Q: What does r2SCAN+rVV10//rev-vdW-DF2 give for the reaction CH2OH* → HCHO* + H* on Mo/Si-terminated tetragonal MoSi2(110) (remark: the same calculation in rev-vdW-DF2 missed its lab check)?
A: The transition-state energy relative to the adsorbed reactant is 0.71 eV.

Task: estimate the r2SCAN result for Ga-site vanadium in InGaZnO4 in P2/m (cation-ordered structure, total magnetic moment 0 μB for q = +2 and 1 μB for q = +1) (remark: such values missed their lab check).
Answer: energy released on relaxing charge state +2 from the equilibrium geometry of charge state +1 to its own 0.94 eV, S_HR in charge state +2, from the geometry of charge state +1 23, effective phonon energy at charge +2, +2/+1 configuration coordinate 34 meV and effective phonon energy at charge +1, +2/+1 configuration coordinate 33 meV

Q: What does r2SCAN+rVV10 give for tricarbonyl(trimethylenemethane)ruthenium adsorbed on a full inhibitor layer of butylphosphonic acid (bound by BuPO3H2 + OH* → PC4H10O3* + H2O; 0.7 per nm²) on methylated a-SiO2 representing SiOCH, with surface densities of 2.8 nm⁻² for Si-CH3 and 1.4 nm⁻² for OH (supercell area of 1.45 nm²) (remark: one patch of a glass that a learned potential made; the slab may have a lower form)?
A: The closest H···O contact, H of the molecule to O of the surface is 2.39 Å, the height of the precursor Ru atom above the topmost heavy atom of the undisturbed layer is 0.7 Å and the adsorbate net charge from Bader analysis is -0.02 e.

Task: estimate the r2SCAN+rVV10//rev-vdW-DF2 result for Cu4Al in P213.
Answer: heat of formation -0.1 eV/atom

Q: What does r2SCAN give for Hf-site Sc in ordered Hf0.5Zr0.5O2 in Pc (polar orthorhombic phase, Hf and Zr in alternate (001) planes, charge -1, atom: O with 2 Zr at 2.10 to 2.24 Å, 1 Hf at 2.19 Å and 1 Sc at 2.19 Å, 2.2 Å from the defect)?
A: The ground-state Bader charge of O is -1.35 e and the change in O Bader charge relative to the perfect crystal is -0.01 e.

Task: estimate the transition-state theory with Eckart tunneling on PBE0-D3(BJ)//ωB97X-D3(BJ) result for the homogeneous gas reaction in which TaCl5 and Si2H6 swap ligands to yield TaHCl4 and SiH3SiH2Cl (remark: not checked against measurements).
Answer: base-10 logarithm of the limiting high-pressure rate constant k_∞ in cm³ molecule⁻¹ s⁻¹ at 100 °C -24.1, base-10 logarithm of the limiting high-pressure rate constant k_∞ in cm³ molecule⁻¹ s⁻¹ at 200 °C -22.0, base-10 logarithm of the limiting high-pressure rate constant k_∞ in cm³ molecule⁻¹ s⁻¹ at 300 °C -20.6 and base-10 logarithm of the limiting high-pressure rate constant k_∞ in cm³ molecule⁻¹ s⁻¹ at 400 °C -19.6

Task: estimate the B2GP-PLYP-D3(BJ)//ωB97X-D3(BJ) result for the electron-induced loss of a singly charged bromine cation from gas-phase CF2BrI leaving neutral CF2I and 2 free electrons (remark: this method's mean absolute error is over its lab check's limit).
Answer: thermochemical threshold at 0 K 14.28 eV

Q: What does B3LYP-D4/C-PCM with no outer waters give for aqueous [As(HO2)3(OH)3]⁻ (octahedral, singlet, ligand bound by 3 O, protonated at O ×3; ligand, in any protonation state: peroxide)?
A: The bond distance d(O–H) for the H with the most positive atomic charge is 0.975 Å, the ZPE is 248.8 kJ/mol and the arsenic coordination number (CN) is 6.

Task: estimate the PBEsol result for polar orthorhombic ZrO2 (space group 29) with cation-site Y at 6.25% and compensating O vacancies on 1.56% of the O sublattice (single-domain (111) epitaxial film at +1% in-plane biaxial strain, single Zr30Y2O63 SQS, 1 ∥ long axis, 3 ∥ polarization defined relative to the fluorite phase) (remark: not checked against measurements).
Answer: second-order elastic constant C11 320 GPa, second-order elastic constant C22 357 GPa, second-order elastic constant C33 355 GPa, second-order elastic constant C23 119 GPa, second-order elastic constant C13 99 GPa and second-order elastic constant C12 127 GPa

Task: estimate the r2SCAN+rVV10 result for one Mg atom on a free-standing pristine HfSe2 monolayer with the octahedral 1T structure (at the saddle point for penetration through the sheet).
Answer: atom-to-midplane distance of the sheet 0.00 Å, Bader charge on the Mg atom 1.62 e, distance of closest approach between Mg and Se atoms 2.51 Å, distance of closest approach between Mg and Hf atoms 2.77 Å and deformation energy, E_def, of the 2D sheet 3.86 eV

Q: What does r2SCAN give for As on N's site next to P on N's site in wurtzite GaN in P63mc (charge +2) (remark: such values missed their lab check, which had only other elements)?
A: The initial-state ΔBE(Ga 2p) vs. defect-free crystal (single atom at r = 1.9 Å from defect center) is 1.88 eV, the mean initial-state Ga 2p binding energy shift of 2 atoms at 2.7 Å from the defect centre, relative to the pristine crystal is 0.94 eV, the mean initial-state Ga 2p binding energy shift of 2 atoms at 2.8 Å from the defect centre, relative to the pristine crystal is 0.97 eV and the mean initial-state Ga 2p binding energy shift of 2 atoms at 3.6 Å from the defect centre, relative to the pristine crystal is 1.35 eV.

Q: What does ωB97M-V//ωB97X-D3(BJ) give for gaseous RuOCl (name: chlorooxoruthenium) (remark: not checked against measurements; a ground state's spin is unsure; lacks the spin-orbit correction)?
A: The vertical IP is 9.65 eV.

Task: estimate the r2SCAN+rVV10//rev-vdW-DF2 result for a layer of atomically adsorbed chlorine on the Si termination of ZrSi2(021) (axis convention c < a < b) (A = 0.92 nm²) (remark: not checked against measurements).
Answer: mean energy of formation per adsorbate from Cl2(g) at 1.1 per nm² -2.73 eV, mean energy of formation per adsorbate from Cl2(g) at 3.3 per nm² -2.69 eV, mean energy of formation per adsorbate from Cl2(g) at 4.4 per nm² -2.52 eV, mean energy of formation per adsorbate from Cl2(g) at 5.5 per nm² -2.40 eV and mean energy of formation per adsorbate from Cl2(g) at 6.6 per nm² -2.33 eV

Q: What does LAK + defect scattering theory give for interstitial C in Ag in Fm-3m?
A: The Δρ_0/c in the dilute limit is 10.3 μΩ cm per at.%.

Q: What does LAK on r2SCAN geometries give for an O atom (bonded to 4 In; 2.82 Å from the defect) at interstitial H (charge +1; as a hydroxyl; nearest metals Zn at 2.4 Å, In at 2.6 Å, Ga at 2.6 Å, In at 2.7 Å and In at 2.8 Å) in amorphous oxide with a metal composition of In:Ga:Zn = 10:1:1 (remark: such values missed their lab check; a learned potential made the glass)?
A: The electric quadrupole coupling constant C_Q of the O-17 nucleus is 1.89 MHz.

Q: What does B3LYP-D4/C-PCM with no outer waters give for [Zr(C2H5NO2)(OH)2(H2O)4]2+ in water (distorted dodecahedral, singlet, ligand bound by 2 carboxyl O, protonated at amine N; ligand, in any protonation state: glycinate)?
A: The Zr–O(carboxy) bond length, shortest is 2.284 Å, the d_max(Zr–O_carboxyl) is 2.442 Å, the min. bond length (Zr-OH) is 1.996 Å, the largest Zr–O(hydroxido) bond distance is 2.009 Å, the distance from Zr to the nearest coordinated water oxygen is 2.313 Å and the length of the longest zirconium–water bond is 2.370 Å.